At the ωB97X-D3(BJ) level, the homogeneous gas reaction in which SiF4 and Zn(C2H5)2 swap ligands to yield SiF3CH2CH3 and Zn(C2H5)F shows a r_Si–C (new bond in product 1) of 1.83 Å, a Mayer bond order (MBO) of the newly formed Si–C bond in the first product of 1.13, a first product's Hirshfeld charge on silicon of 0.58 e, a length of the newly formed Zn–F bond in the second product of 1.76 Å, a second-product Mayer bond order for the newly created Zn–F bond of 0.79 and a net charge on Zn in the second product from Hirshfeld population analysis of 0.56 e.
According to ωB97X-D3(BJ), gaseous SiMeF3⁻ (doublet, anion of: trifluoro(methyl)silane) (remark: the ion is at best metastable) has a Si-C internuclear distance of 1.901 Å, a length of the shortest bond between central Si and ligand F of 1.655 Å, a longest Si(center)–F(ligand) distance of 1.709 Å, a minimum C-Si-F angle of 96 degrees, a ∠(C–Si–F)_max of 105 degrees and a smallest F–Si–F bond angle of 93 degrees.
According to ωB97X-D3(BJ), gaseous Si(nBu)F2 (name: butyldifluorosilicon) has a distance from the silicon centre to a ligand carbon atom of 1.873 Å, a distance from the silicon centre to a ligand fluorine atom of 1.607 Å, a C-Si-F bond angle of 108 degrees and a θ_F-Si-F of 106 degrees.
According to B3LYP-D4/C-PCM, the intermediate in the aqueous oxidation of the Si-C bond of SiF3-CH3 (a cluster model of a low-k organosilicate) by H2SO5 (3 further explicit waters, etchant at 1 mol/L, its parts already together, multistep oxidation; at this point: adduct) has a silicon–carbon separation along the bond to the leaving group of 1.853 Å, a new Si–O bond length of 1.733 Å and an angle θ between the newly formed bond and the bond to the leaving group (LG) of 123 degrees.
At the B3LYP-D4/C-PCM level, the first transition state in the aqueous cleavage of the Si-C bond of Si(OH)2F-CH3 (a cluster model of a low-k organosilicate) by F⁻ (3 further explicit waters, etchant at 1 mol/L, associative path; at this point: Si-F forms) shows a silicon–carbon separation along the bond to the leaving group of 1.856 Å, an abs(ν_imag) of 151 cm⁻¹, a Si-F distance (forming bond) of 2.300 Å and a ∠(incoming group···central atom–leaving group) of 83 degrees.
At the ωB97X-D3(BJ) level, gaseous SiEt2⁻ (doublet, anion of: diethylsilicon) shows a distance from the silicon centre to a ligand carbon atom of 1.959 Å and a θ_C-Si-C of 95 degrees.
According to B3LYP-D4/C-PCM, the third transition state in the aqueous cleavage of the Si-C bond of SiF3-CH(SiH3)2 (a cluster model of SiC or SiCO) by HF2⁻ (3 further explicit waters, etchant at 1 mol/L, associative path; at this point: Si-C breaks and 3 H transfers) has a silicon–carbon separation along the bond to the leaving group of 2.464 Å and an abs(ν_imag) of 906 cm⁻¹.
According to B3LYP-D4/C-PCM, the intermediate in the aqueous cleavage of the Si-C bond of SiF3-CH3 (a cluster model of a low-k organosilicate) by acid hydrolysis with H3O⁺ (2 further explicit waters, etchant at 1 mol/L, associative path; at this point: adduct) has a silicon–carbon separation along the bond to the leaving group of 1.840 Å, a new Si–O bond length of 2.118 Å and an angle θ between the newly formed bond and the bond to the leaving group (LG) of 85 degrees.
At the B3LYP-D4/C-PCM level, the intermediate in the aqueous cleavage of the Si-C bond of SiF3-CH3 (a cluster model of a low-k organosilicate) by water (helped by NH3) (3 further explicit waters, etchant at 1 mol/L, associative path; at this point: adduct) shows a silicon–carbon separation along the bond to the leaving group of 1.863 Å, a new Si–O bond length of 1.683 Å and an angle θ between the newly formed bond and the bond to the leaving group (LG) of 124 degrees.
According to B3LYP-D4/C-PCM, the second intermediate in the aqueous cleavage of the Si-C bond of SiF3-CH2SiH3 (a cluster model of SiC or SiCO) by F⁻ (3 further explicit waters, etchant at 1 mol/L, associative path; at this point: adduct) has a silicon–carbon separation along the bond to the leaving group of 1.905 Å, a new Si–O bond length of 2.038 Å and an angle θ between the newly formed bond and the bond to the leaving group (LG) of 180 degrees.
At the B3LYP-D4/C-PCM level, the intermediate in the aqueous oxidation of the Si-C bond of SiF3-CH3 (a cluster model of a low-k organosilicate) by HO2⁻ (3 further explicit waters, etchant at 1 mol/L, multistep oxidation; at this point: adduct) shows a silicon–carbon separation along the bond to the leaving group of 1.866 Å, a new Si–O bond length of 1.737 Å and an angle θ between the newly formed bond and the bond to the leaving group (LG) of 121 degrees.
According to ωB97X-D3(BJ), gaseous SiEt(OMe)3 (name: ethyltrimethoxysilane) has a distance from the silicon centre to a ligand carbon atom of 1.854 Å, a distance from the silicon centre to a ligand oxygen atom of 1.637 Å, a minimum C-Si-O angle of 107 degrees, a ∠(C–Si–O)_max of 113 degrees, a smallest O–Si–O bond angle of 106 degrees and a widest angle at silicon between two Si–O bonds of 111 degrees.